First-principles data

compound & symmetry & system & theory & E_form [eV] \\
\hline
In4Bi2S9 & P2_1/m, no. 11 & neutral missing Bi atom, site 2e at 0.1 0.25 0.1, Bi-rich & r2SCAN+rVV10 & 3.01 \\
Y6C3Te2 & C2/m & neutral C vacancy, site 4g at 0 0.33 0, C-rich & r2SCAN & 1.94 \\
BiSb3S6 & P2_1/m, no. 11 & neutral missing S atom, site 2e at 0.78 0.25 0.78, S-rich & r2SCAN+rVV10 & 1.49 \\
GdOBr & P4/nmm & neutral O vacancy, O-rich & r2SCAN+rVV10 & 6.78 \\
TaBiBa2O6 & C2/m, no. 12 & neutral missing Bi atom, Bi-rich & r2SCAN & 3.20 \\
normal spinel SnMg2O4 & - & neutral missing Sn atom, Sn-rich & r2SCAN & 10.54 \\
Pt7Pd2Ca2Sr & R-3m, no. 166 & neutral missing Pd atom, Pd-rich & r2SCAN & 0.87 \\
perovskite InLaO3 & - & neutral missing In atom, In-rich & r2SCAN & 8.44 \\
ZrHf3Sr4O12 & P-1, no. 2 & neutral missing O atom, site 2i at 0.43 0.48 0.75, O-rich & r2SCAN & 7.13 \\
ZnMg15O16 & P4/mmm, no. 123 & neutral missing O atom, site 4k at 0.25 0.25 0.5, O-rich & r2SCAN & 6.60 \\
In9Ni13 & C2/m, no. 12 & neutral missing Ni atom, site 8j at 0.19 0.26 0.16, Ni-rich & r2SCAN & -0.09 \\
Mg3VO4 & Cmmm & neutral O vacancy, site 4h at 0.24 0 0.5, O-rich & r2SCAN+U & 6.69 \\